crystal; system; method; remark; saddle-point energy relative to the isolated reactants [eV]; activation energy from the adsorbed state [eV]; inhibitor-induced shift in transition-state energy (inhibited minus uninhibited surface, each at its best site) [eV]
a-SiO2 (4.1 OH/nm²); "reaction O-H* + Ru(tmm)(CO)3 → O-Ru(CO)3(tmm·H)* (Ru(tmm)(CO)3 = tricarbonyl(trimethylenemethane)ruthenium) at a full inhibitor layer of butyl(dimethylamino)dimethylsilane (bound by SiMe2(nBu)(NMe2) + H* → SiC6H15* + C2H7N; 2.1 per nm²), 1.45 nm² supercell"; optB88-vdW//r2SCAN+rVV10; "not checked against measurements; from a constrained structure, not a true saddle; one patch of a glass that a learned potential made; the slab has a lower form"; 0.81; 1.40; 0.91